Calculated properties

vapor-phase ligand metathesis of Sn(C2H5)(CH3)3 with Zn(C2H5)2 giving Sn(C2H5)2(CH3)2 and Zn(C2H5)(CH3) by r²SCAN-D4//ωB97X-D3(BJ) (remark: not checked against measurements) => activation enthalpy at 298 K (from separated reactants, singlet path) 110.6 kJ/mol
the gas-phase oxidative addition MoBr4 + H2O → MoH(OH)Br4 by CCSD(T)//ωB97X-D3(BJ) (remark: the same calculation in ωB97M-V missed its lab check on activation energies; a lower saddle may exist; its basis overbinds saddles with such heavy atoms, so the barrier is probably too low) => activation enthalpy at 298 K (from separated reactants, singlet path) 190.5 kJ/mol